Calculated properties

- BN (space group F-43m), O on N's site next to a vacancy of N, charge +1, spin 1/2, about Cs symmetry, nucleus: B with 4 N at 1.55 to 1.57 Å, 2.61 Å from the atom with the most spin, mean of 2 alike: r2SCAN on HSE06 geometries (remark: this charge is never the stable one) ¹¹B nuclear quadrupole coupling eQV_zz/h -0.15 MHz, Voronoi spin population of the atom 0.004 electrons